Li4MgMnO6 (C2) / HSE06 / calculated band gap: 0.17 eV
P-4m2 AlInP2(001) [zincblende (100)] on I-42d ZnSnAs2(100), fit 4 / r²SCAN+rVV10 with dielectric-dependent hybrid r²SCAN band edges (remark: not checked against measurements) / valence offset (film less substrate): -0.87 eV / conduction offset (film less substrate): 0.88 eV
TaN on InGaAs2(110) / r2SCAN / interface energy: 0.88 J/m²
MgNb4O10 (P1) / r2SCAN / rms displacement at 298 K (Mg, a): 0.073 Å / rms displacement at 298 K (Mg, b): 0.074 Å / rms displacement at 298 K (Mg, c): 0.078 Å / rms displacement at 298 K (Nb, a): 0.058 Å / rms displacement at 298 K (Nb, b): 0.057 Å / rms displacement at 298 K (Nb, c): 0.060 Å
SrAu$_{2}$Si (Cmcm), Mössbauer hyperfine parameters of 197Au / r2SCAN / quadrupole splitting (Au): -2.44 mm/s / field gradient Vzz (Au): -22.0 ×10²¹ V/m² / field gradient's asymmetry (Au): 0.54
KLi$_{4}$NbO$_{5}$ (P$\bar{1}$), Ba on the K site (BaK), growth conditions giving the lowest defect formation energy / r²SCAN with HSE06 band edges (remark: further charges may be stable) / formation energy with Fermi level in mid gap: -0.67 eV
LaMgTe$_{2}$ (Amm2) / r²SCAN+rVV10 / field gradient's asymmetry (La): 0.15 / field gradient Vzz (Mg): -1.49 ×10²¹ V/m² / field gradient's asymmetry (Mg): 0.25
SeS (P1) / r²SCAN+rVV10 / rms displacement along one axis at 298 K (Se): 0.141 Å / rms displacement along one axis at 298 K (S): 0.145 Å
TiTaMn$_{2}$ (Fm$\bar{3}$m) / r2SCAN / mean spins by Hirshfeld partitioning (Mn): 0.67 μB
MgTiNi2Bi2 (I-42d) / r2SCAN / hole polaron mass: 0.69 m_e
Zr$_{3}$NiRhAuZn$_{3}$ (P$\bar{6}$) / r2SCAN / quadrupole coupling size (Au): 238 MHz / highest NQR line (Au): 119 MHz
AgNiSe$_{2}$ (R$\bar{3}$m) / r2SCAN / fastest magnon speed: 45 km/s
Ba$_{2}$IrAuC (P4/mmm), Mössbauer hyperfine parameters of 197Au / r2SCAN / quadrupole splitting (Au): -0.23 mm/s
YCuMgTe3 (P21/m), holes / r²SCAN+SOC (remark: The undoped crystal's own electrons and holes change the coefficient by 10 μV/K or more up to 10¹⁸ per cm³ at 600 K and up to 10¹⁹ at 900 K, and the second set's often at heavier doping and lower temperature too. Those values hang on the gap, and on giving electrons and holes the same relaxation time. r2SCAN usually makes a gap too narrow. HSE06 gives these bands a gap of 0.88 eV) / Seebeck coefficient at 300 K (doping 1e+21 per cm³): -1 μV/K
ScCrIr$_{4}$Ga$_{2}$ (P4/mmm) / r2SCAN / quadrupole coupling size (Cr): 0.420 MHz / highest NQR line (Cr): 0.210 MHz / field gradient Vzz (Ir): 14.3 ×10²¹ V/m² / field gradient's asymmetry (Ir): 0.03 / quadrupole coupling size (Ir): 283 MHz / highest NQR line (Ir): 141 MHz
V$_{6}$CrPt (Amm2) / r²SCAN+SOC / magnetic anisotropy constant: 0.19 MJ/m³ / magnetic anisotropy energy: 0.042 meV per magnetic atom
SrY$_{2}$Ga$_{2}$ (P4/mbm) / r2SCAN / field gradient Vzz (Sr): 10.2 ×10²¹ V/m² / field gradient's asymmetry (Sr): 0.00 / quadrupole coupling size (Sr): 75.3 MHz / highest NQR line (Sr): 12.5 MHz
CoNiZn$_{4}$ (Cmmm) / r2SCAN / elastic constant (C23): 10.4 GPa
Ti$_{5}$Co$_{3}$ (P4/mmm) / r²SCAN+SOC / magnetic anisotropy constant: -0.099 MJ/m³ / magnetic anisotropy energy: -0.023 meV per magnetic atom
ordered Sn$_{0.5}$Ge$_{0.5}$Te (R3m), F on the Te site (FTe), Wyckoff site 3a, x = 0, y = 0, z = 0.78 / HSE06 (remark: further charges may be stable) / transition level above valence band (+1/-1): 0.02 eV / transition level below conduction band (+1/-1): 0.26 eV
Ba$_{4}$Sn$_{2}$O (P2$_{1}$/m), hole carriers / r²SCAN+SOC (remark: The undoped crystal's own electrons and holes change the coefficient by 10 μV/K or more up to 10²⁰ per cm³ at 300 K, up to 10²⁰ at 600 K and up to 10²⁰ at 900 K, and the second set's often at heavier doping and lower temperature too. Those values, of which some even have their sign reversed, hang on the overlap, and on giving electrons and holes the same relaxation time. r2SCAN can close a real gap. HSE06 gives these bands no gap) / Seebeck coefficient at 900 K (doping 1e+20 per cm³): -3 μV/K
Sc$_{4}$FePt$_{3}$ (P4/mmm) / r2SCAN / Curie temperature: 715 K / mean field temperature: 974 K / Curie Weiss temperature: 974 K / magnon bandwidth: 575 meV
Rb$_{2}$Si$_{2}$O$_{5}$ (C2/c), free carriers (electrons) / r²SCAN+SOC / highest power factor over relaxation time (600 K): 8.0 ×10¹⁰ W/(m K² s)
Cu2ZrSn (P63/mmc), neutral Sn vacancy, Sn-rich / r2SCAN (remark: ends as Cu on Sn's site, 4.2 Å from a vacancy of Cu) / change of net moment: 0.0 μB
Cu$_{4}$Au$_{4}$Ge (I4/mmm) / r2SCAN / field gradient Vzz (Au): 5.66 ×10²¹ V/m² / field gradient's asymmetry (Au): 0.06
Sr$_{2}$CuAuSb$_{2}$ (P$\bar{6}$m2) / r²SCAN+rVV10 / field gradient Vzz (Au): 45.6 ×10²¹ V/m² / field gradient's asymmetry (Au): 0.00 / quadrupole coupling size (Au): 604 MHz / highest NQR line (Au): 302 MHz
Eu$_{2}$Re$_{6}$S$_{11}$ (R$\bar{3}$c) / r²SCAN+U / Curie temperature: 0.39 K / mean field temperature: 4.5 K / Curie Weiss temperature: 4.5 K / magnon bandwidth: 0.66 meV
SrNiIrZn (R3m) / r2SCAN / field gradient Vzz (Ir): 7.89 ×10²¹ V/m² / field gradient's asymmetry (Ir): 0.00 / quadrupole coupling size (Ir): 156 MHz / highest NQR line (Ir): 77.8 MHz
marcasite-type RuTe$_{2}$ (Pnnm), vacancy on the Te sublattice (VTe) / DD-RSH-CAM / transition level above valence band (-1/-2): 0.54 eV / transition level below conduction band (-1/-2): 0.41 eV
RuOF (P4$_{1}$2$_{1}$2) / r2SCAN / field gradient's asymmetry (Ru): 0.44
B-Ta2O5 (C2/c), Ir on Ta's site, in the growth that favours it most / r²SCAN with HSE06 band edges / formation energy with Fermi level at valence band top (charge +1): -0.27 eV
Mg$_{3}$Nb$_{2}$O$_{8}$ (Cmce), Ti on the Nb site (TiNb) / r²SCAN with HSE06 band edges / transition level above valence band (0/-1): 1.74 eV / transition level below conduction band (0/-1): 4.37 eV